[DFT-r2SCAN] Y6Ag2S (P21/c, #14): average QTAIM atomic volume of Y = 23.4 Å³, average QTAIM atomic volume of Ag = 40.7 Å³, average QTAIM atomic volume of S = 26.9 Å³